{"compound": "reaction MoH2Cp2(g) + 14 H2(g) → Mo(s) + 10 CH4(g)", "method": "optB88-vdW//rev-vdW-DF2", "remark": "this method missed its lab check, putting depositions too far uphill", "reaction energy without zero-point or thermal corrections [eV]": -11.78, "reaction free energy ΔG(T = 200 °C, pi = 1 bar for each gas) [eV]": -7.28, "reaction free energy ΔG(T = 300 °C, pi = 1 bar for each gas) [eV]": -6.81, "reaction free energy ΔG(T = 400 °C, pi = 1 bar for each gas) [eV]": -6.29}
{"compound": "reaction 2 WOF4(g) + 3/4 Si2H6(g) → W(s) + WO2F2(g) + 3/2 SiF4(g) + 9/4 H2(g)", "method": "optB88-vdW//rev-vdW-DF2", "remark": "this method missed its lab check, putting depositions too far uphill", "reaction energy without zero-point or thermal corrections [eV]": -4.27, "reaction free energy ΔG(T = 200 °C, pi = 1 bar for each gas) [eV]": -5.28, "reaction free energy ΔG(T = 300 °C, pi = 1 bar for each gas) [eV]": -5.47, "reaction free energy ΔG(T = 400 °C, pi = 1 bar for each gas) [eV]": -5.67}
{"compound": "reaction Rh(C2H4)2(acac)(g) + 7 NH3(g) → Rh(s) + 7 HCN(g) + 2 CO(g) + 29/2 H2(g)", "system": "acac: acetylacetonate", "method": "RPBE//rev-vdW-DF2", "remark": "this method missed its lab check, putting depositions too far uphill", "reaction energy without zero-point or thermal corrections [eV]": 16.57, "reaction free energy ΔG(T = 200 °C, pi = 1 bar for each gas) [eV]": 3.31, "reaction free energy ΔG(T = 300 °C, pi = 1 bar for each gas) [eV]": 1.25, "reaction free energy ΔG(T = 400 °C, pi = 1 bar for each gas) [eV]": -0.85}
{"compound": "reaction ZrSi2(s) + SiCl4(g) → 3 Si(s) + ZrCl4(g)", "method": "rev-vdW-DF2", "remark": "this method missed its lab check, putting depositions too far uphill", "reaction energy without zero-point or thermal corrections [eV]": -0.61, "reaction free energy ΔG(T = 200 °C, pi = 1 bar for each gas) [eV]": -0.74, "reaction free energy ΔG(T = 300 °C, pi = 1 bar for each gas) [eV]": -0.77, "reaction free energy ΔG(T = 400 °C, pi = 1 bar for each gas) [eV]": -0.80}
{"compound": "reaction 5 MoO2Cl2(g) + 11/2 SiH3CH3(g) → Mo5Si3(s) + 5/2 SiCl4(g) + 11/2 CO(g) + 33/2 H2(g) + 9/4 O2(g)", "method": "RPBE//rev-vdW-DF2", "remark": "this method missed its lab check, putting depositions too far uphill", "reaction energy without zero-point or thermal corrections [eV]": 17.56, "reaction free energy ΔG(T = 200 °C, pi = 1 bar for each gas) [eV]": 6.86, "reaction free energy ΔG(T = 300 °C, pi = 1 bar for each gas) [eV]": 5.05, "reaction free energy ΔG(T = 400 °C, pi = 1 bar for each gas) [eV]": 3.21}
{"compound": "reaction NiCp2(g) + 10 HCOOH(g) → Ni(s) + 20 CO(g) + 15 H2(g)", "method": "optB88-vdW//rev-vdW-DF2", "remark": "this method missed its lab check, putting depositions too far uphill", "reaction energy without zero-point or thermal corrections [eV]": 20.71, "reaction free energy ΔG(T = 200 °C, pi = 1 bar for each gas) [eV]": 0.87, "reaction free energy ΔG(T = 300 °C, pi = 1 bar for each gas) [eV]": -2.45, "reaction free energy ΔG(T = 400 °C, pi = 1 bar for each gas) [eV]": -5.78}
{"compound": "reaction 4 Al(CH3CH(CH2)CH3)3(g) + TiCpCl3(g) → TiAl(s) + 3 AlCl(g) + 12 CH3C(CH2)CH3(g) + 5/3 CH3CCH(g) + 31/6 H2(g)", "method": "optB88-vdW//rev-vdW-DF2", "remark": "this method missed its lab check, putting depositions too far uphill", "reaction energy without zero-point or thermal corrections [eV]": 15.72, "reaction free energy ΔG(T = 200 °C, pi = 1 bar for each gas) [eV]": 1.64, "reaction free energy ΔG(T = 300 °C, pi = 1 bar for each gas) [eV]": -0.91, "reaction free energy ΔG(T = 400 °C, pi = 1 bar for each gas) [eV]": -3.46}
{"compound": "reaction NiCp(NO)(g) + 2 SiH4(g) → NiSi2(s) + 1/2 CpH(g) + 5/4 C2H4(g) + NH3(g) + H2O(g)", "method": "optB88-vdW//rev-vdW-DF2", "remark": "this method missed its lab check, putting depositions too far uphill", "reaction energy without zero-point or thermal corrections [eV]": -4.36, "reaction free energy ΔG(T = 200 °C, pi = 1 bar for each gas) [eV]": -4.37, "reaction free energy ΔG(T = 300 °C, pi = 1 bar for each gas) [eV]": -4.48, "reaction free energy ΔG(T = 400 °C, pi = 1 bar for each gas) [eV]": -4.60}
{"compound": "the reaction Pt(CH3)2(cod)(g) + 45/4 O2(g) → Pt(s) + 10 CO2(g) + 13/2 H2(g) + 5/2 H2O(g)", "system": "cod: 1,5-cyclooctadiene", "method": "rev-vdW-DF2", "remark": "this method missed its lab check, putting depositions too far uphill", "reaction energy without zero-point or thermal corrections [eV]": -44.65, "reaction free energy ΔG(T = 200 °C, pi = 1 bar for each gas) [eV]": -49.39, "reaction free energy ΔG(T = 300 °C, pi = 1 bar for each gas) [eV]": -50.19, "reaction free energy ΔG(T = 400 °C, pi = 1 bar for each gas) [eV]": -51.01}
{"compound": "the reaction 1/2 [Cu(iPr-amd)]2(g) → Cu(s) + 1/2 HiPr-amd(g) + 1/2 CH3CH(CH3)NC(CH3)NC(CH3)CH3(g)", "system": "HiPr-amd: N,N'-diisopropylacetamidine, iPr-amd: N,N'-diisopropylacetamidinate", "method": "r2SCAN+rVV10//rev-vdW-DF2", "remark": "this method missed its lab check, putting depositions too far uphill", "reaction energy without zero-point or thermal corrections [eV]": -0.15, "reaction free energy ΔG(T = 200 °C, pi = 1 bar for each gas) [eV]": -0.72, "reaction free energy ΔG(T = 300 °C, pi = 1 bar for each gas) [eV]": -0.83, "reaction free energy ΔG(T = 400 °C, pi = 1 bar for each gas) [eV]": -0.95}
{"compound": "MoBr4(g) + 10/3 SiH3N(CH3)2(g) → MoSi2(s) + 4/3 SiHBr3(g) + 10/3 CH3NCH2(g) + 6 H2(g)", "method": "r2SCAN+rVV10//rev-vdW-DF2", "remark": "this method missed its lab check, putting depositions too far uphill", "reaction energy without zero-point or thermal corrections [eV]": 1.63, "reaction free energy ΔG(T = 200 °C, pi = 1 bar for each gas) [eV]": -2.59, "reaction free energy ΔG(T = 300 °C, pi = 1 bar for each gas) [eV]": -3.32, "reaction free energy ΔG(T = 400 °C, pi = 1 bar for each gas) [eV]": -4.05}
{"compound": "reaction Ni(CH2CHCH2)Cp(g) + 5 AlH3(N(CH3)3)(g) → NiAl3(s) + AlH2(CH2CHCH2)(g) + AlCp(g) + 5 N(CH3)3(g) + 13/2 H2(g)", "method": "optB88-vdW//rev-vdW-DF2", "remark": "this method missed its lab check, putting depositions too far uphill", "reaction energy without zero-point or thermal corrections [eV]": 0.11, "reaction free energy ΔG(T = 200 °C, pi = 1 bar for each gas) [eV]": -4.69, "reaction free energy ΔG(T = 300 °C, pi = 1 bar for each gas) [eV]": -5.61, "reaction free energy ΔG(T = 400 °C, pi = 1 bar for each gas) [eV]": -6.54}
{"compound": "reaction ZrI4(g) + 7/4 [AlI3]2(g) + 13/2 H2(g) → ZrAl3(s) + 1/2 AlI3(g) + 13 HI(g)", "method": "rev-vdW-DF2", "remark": "this method missed its lab check, putting depositions too far uphill", "reaction energy without zero-point or thermal corrections [eV]": 13.00, "reaction free energy ΔG(T = 200 °C, pi = 1 bar for each gas) [eV]": 9.58, "reaction free energy ΔG(T = 300 °C, pi = 1 bar for each gas) [eV]": 8.95, "reaction free energy ΔG(T = 400 °C, pi = 1 bar for each gas) [eV]": 8.34}
{"compound": "reaction Co(iPr-dad)2(g) + Si2H6(g) → CoSi2(s) + 2 iPr-dad(g) + 3 H2(g)", "system": "iPr-dad: 1,4-diisopropyl-1,4-diazabutadiene", "method": "RPBE//rev-vdW-DF2", "remark": "this method missed its lab check, putting depositions too far uphill", "reaction energy without zero-point or thermal corrections [eV]": -1.80, "reaction free energy ΔG(T = 200 °C, pi = 1 bar for each gas) [eV]": -3.80, "reaction free energy ΔG(T = 300 °C, pi = 1 bar for each gas) [eV]": -4.18, "reaction free energy ΔG(T = 400 °C, pi = 1 bar for each gas) [eV]": -4.56}
{"compound": "reaction Mo(C6H6)2(g) + 13 NH3(g) → MoN(s) + 12 HCN(g) + 39/2 H2(g)", "method": "r2SCAN+rVV10//rev-vdW-DF2", "remark": "this method missed its lab check, putting depositions too far uphill", "reaction energy without zero-point or thermal corrections [eV]": 26.85, "reaction free energy ΔG(T = 200 °C, pi = 1 bar for each gas) [eV]": 11.10, "reaction free energy ΔG(T = 300 °C, pi = 1 bar for each gas) [eV]": 8.74, "reaction free energy ΔG(T = 400 °C, pi = 1 bar for each gas) [eV]": 6.34}
{"compound": "reaction Ir(hfac)(CO)2(g) + HCOOH(g) → Ir(s) + 2 CF3CHO(g) + 4 CO(g) + 1/2 H2(g)", "system": "hfac: hexafluoroacetylacetonate", "method": "optB88-vdW//rev-vdW-DF2", "remark": "this method missed its lab check, putting depositions too far uphill", "reaction energy without zero-point or thermal corrections [eV]": 4.36, "reaction free energy ΔG(T = 200 °C, pi = 1 bar for each gas) [eV]": 0.41, "reaction free energy ΔG(T = 300 °C, pi = 1 bar for each gas) [eV]": -0.31, "reaction free energy ΔG(T = 400 °C, pi = 1 bar for each gas) [eV]": -1.03}